Formula; Case; Functional; Remark; Result
clean Ir(111); "C atom (in C5H5; bonded to H and 2 C, and to Ir of the surface; one of 5 alike) of reacted MgCp2 (split into C5H5Mg (on Ir) and C5H5 (on Ir)), surface coverage 0.98 nm⁻²"; PBEsol ΔSCF on r2SCAN+rVV10 geometries; "its lab check passed, but had no case like this; other products may be lower"; BE(C 1s) relative to the Fermi edge with single-line experimental calibration 284.31 eV
(101) surface of α-cristobalite SiO2 with a single-silanol density of 4.9 nm⁻²; "C atom (in a molecule with no bond to the surface; bonded to 2 H, C and S; one of 2 alike) of intact adsorbed Et2S, surface coverage 0.61 nm⁻²"; r2SCAN ΔSCF on r2SCAN+rVV10 geometries; its lab check passed, but had no case like this; EB(C 1s) (adsorbate-free surface E_vac = 0, calibrated to one experimental line) 290.75 eV
clean β-Si3N4(0001) slab; "C atom (bonded to 2 H, N and C; C-N 1.46 Å, C-C 1.53 Å; one of 3 alike) of intact adsorbed Hf(NEtMe)4, surface coverage 0.67 nm⁻²"; r2SCAN ΔSCF on r2SCAN+rVV10 geometries; "its lab check passed, but had no case like this; the surface is metastable, as it has a lower form; partly dissociated, with a bond stretched by over 18%"; EB(C 1s) (adsorbate-free surface E_vac = 0, calibrated to one experimental line) 291.25 eV
hydroxylated α-Al2O3(0001) slab carrying 15.3 bridging OH groups per square nanometer of surface; "C atom (in a molecule with no bond to the surface; bonded to 2 C and Si) of intact adsorbed SiPh(OMe)3, surface coverage 0.73 nm⁻²"; r2SCAN ΔSCF on r2SCAN+rVV10 geometries; its lab check passed, but had no case like this; EB(C 1s) (adsorbate-free surface E_vac = 0, calibrated to one experimental line) 289.30 eV
fluorinated m-HfO2(001) with 7.6 bridging F/nm²; "C atom (in C4F5; bonded to 2 F and C; one of 2 alike) of reacted hexafluorobutadiene (split into C4F5 (on Hf and O) and F (on Hf)), surface coverage 0.95 nm⁻²"; PBEsol ΔSCF on r2SCAN+rVV10 geometries; "its lab check passed, but had no case like this; one of several forms of this termination; the surface is metastable, as it has a lower form; other products may be lower"; EB(C 1s) (adsorbate-free surface E_vac = 0, calibrated to one experimental line) 295.03 eV
bare Ru(0001); "C atom (bonded to H, 2 C and Co; C-C 1.46 Å, C-Co 2.11 Å) of intact adsorbed CoCp2, coverage 0.99 per nm²"; RPBE ΔSCF on r2SCAN+rVV10 geometries; "its lab check passed, but had no case like this; may be in another magnetic state"; BE(C 1s) relative to the Fermi edge with single-line experimental calibration 285.00 eV
clean Mo(110); "C atom (bonded to H, 2 C and Ru, and to Mo of the surface; C-C 1.43 to 1.50 Å, C-Ru 2.25 Å, C-surface Mo 2.55 Å) of intact adsorbed (benzene)(1,3-cyclohexadiene)ruthenium, surface coverage 0.89 nm⁻²"; PBEsol ΔSCF on r2SCAN+rVV10 geometries; "its lab check passed, but had no case like this; partly dissociated, with a bond stretched by over 18%"; BE(C 1s) relative to the Fermi edge with single-line experimental calibration 284.53 eV
bare Co(0001); "C atom (bonded to O and Ru, and to 3 Co of the surface; one of 2 alike) of intact adsorbed tricarbonyl(1,3-cyclohexadiene)ruthenium, coverage 1.19 per nm²"; r2SCAN ΔSCF on r2SCAN+rVV10 geometries; its lab check passed, but had no case like this; BE(C 1s) relative to the Fermi edge with single-line experimental calibration 285.22 eV
clean W(110); C atom (bonded to 3 C, and to W of the surface) of intact adsorbed Ru(EtCp)2, surface coverage 0.88 nm⁻²; PBEsol ΔSCF on r2SCAN+rVV10 geometries; "its lab check passed, but had no case like this; partly dissociated, with a bond stretched by over 18%"; BE(C 1s) relative to the Fermi edge with single-line experimental calibration 284.02 eV
bare Ge(100), with buckled dimers (p(2×2)); C atom (bonded to H and 2 C, and to Ge of the surface) of intact adsorbed Pt(MeCp)Me3, coverage 0.78 per nm²; PBEsol ΔSCF on r2SCAN+rVV10 geometries; "its lab check passed, but had no case like this; partly dissociated, with a bond stretched by over 18%; at best metastable, as a reacted form is lower"; EB(C 1s) (adsorbate-free surface E_vac = 0, calibrated to one experimental line) 289.25 eV
surface-hydroxylated anatase TiO2(001) (4.7 OH_t/nm²); "C atom (bonded to 2 H, N and C; one of 2 alike) of intact adsorbed trimethyl(pyrrolidino)silane, surface coverage 0.78 nm⁻²"; r2SCAN ΔSCF on r2SCAN+rVV10 geometries; "its lab check passed, but had no case like this; the real surface's full reconstruction is left out; at best metastable, as a reacted form is lower"; EB(C 1s) (adsorbate-free surface E_vac = 0, calibrated to one experimental line) 290.48 eV
hydroxylated β-Ga2O3(010) surface with 5.8 terminal and 5.8 bridging OH groups per nm²; "C atom (in C4H10GaO; bonded to 2 H, O and C) of the adsorbed product of the step O-GaEt2* + N2O → O-GaEt(OEt)* + N2 (earlier: GaEt3 binds at O-H and loses Et as C2H6), surface coverage 0.73 nm⁻²"; PBEsol ΔSCF on r2SCAN+rVV10 geometries; "its lab check passed, but had no case like this; the product may have lower forms"; EB(C 1s) (adsorbate-free surface E_vac = 0, calibrated to one experimental line) 291.24 eV
clean m-ZrO2(-111); C atom (bonded to O and W, and to O of the surface) of intact adsorbed W(CO)6, surface coverage 0.75 nm⁻²; PBEsol ΔSCF on r2SCAN+rVV10 geometries; "its lab check passed, but had no case like this; less sure, as electrons probably drifted into a level that the hole pulls down"; EB(C 1s) (adsorbate-free surface E_vac = 0, calibrated to one experimental line) 292.06 eV
clean Ta(110); "C atom (in C10H8Mg; bonded to H and 2 C, and to 3 Ta of the surface) of reacted MgCp2 (split into C10H8Mg (on Ta) and 2 × H (on Ta)), surface coverage 0.81 nm⁻²"; RPBE ΔSCF on r2SCAN+rVV10 geometries; "its lab check passed, but had no case like this; other products may be lower"; BE(C 1s) relative to the Fermi edge with single-line experimental calibration 284.68 eV
bare Ti(0001); "C atom (in C6H12NSi2; bonded to 3 H and Si; C-Si 1.87 Å; one of 2 alike) of reacted SiMe3(NHSiMe3) (split into C6H12NSi2 (on Ti) and 7 × H (on Ti)), coverage 0.84 per nm²"; PBEsol ΔSCF on r2SCAN+rVV10 geometries; "its lab check passed, but had no case like this; other products may be lower; the hole is probably overscreened in this small cell; a charge-transfer final state, so the main line may lie higher"; BE(C 1s) relative to the Fermi edge with single-line experimental calibration 284.44 eV
Si0.5Ge0.5(100)-(2×1), with one Cl on each dimer atom; "C atom (in C4H10Al; bonded to 2 H, C and Al; one of 2 alike) of reacted AlEt3 (split into C4H10AlCl (with Cl from the slab, with no bond to the surface) and C2H5 (on Si)), coverage 0.82 per nm²"; HSE06 ΔSCF on r2SCAN+rVV10 geometries; "its lab check passed, but had no case like this; one random arrangement of the alloy; other products may be lower"; EB(C 1s) (adsorbate-free surface E_vac = 0, calibrated to one experimental line) 288.41 eV
Pt(111) with a quarter monolayer of O adsorbed at fcc hollows in a (2×2) pattern; "C atom (in C5H4N; bonded to N and C, and to O of the surface) of reacted pyridine (split into C5H4N (on O and Pt) and H (on Pt)), surface coverage 0.94 nm⁻²"; PBEsol ΔSCF on r2SCAN+rVV10 geometries; "its lab check passed, but had no case like this; other products may be lower"; BE(C 1s) relative to the Fermi edge with single-line experimental calibration 286.31 eV